First-principles data

compound  symmetry  functional  shear modulus [GPa]  Young's modulus [GPa]
NiPt3  P4/mmm  r2SCAN meta-GGA  95  254
LiMo$_{3}$O$_{2}$N$_{2}$  P2$_{1}$/m  r2SCAN meta-GGA  132  331
Ba$_{16}$Ni$_{15}$MnO$_{32}$  P2/m  r2SCAN+U  30  80
ZrVN  P4/nmm  r2SCAN meta-GGA  145  360
Na2ZnSiSe4  I-42m  r2SCAN meta-GGA  15  38
CaSn(PO$_{4}$)$_{2}$  C2/m  r2SCAN meta-GGA  53  129
Ni$_{7}$CuGe$_{2}$Si$_{2}$  P$\bar{6}$2m  r2SCAN meta-GGA  44  121
ZnIn$_{2}$SnN$_{4}$  Pc  r2SCAN+rVV10  62  162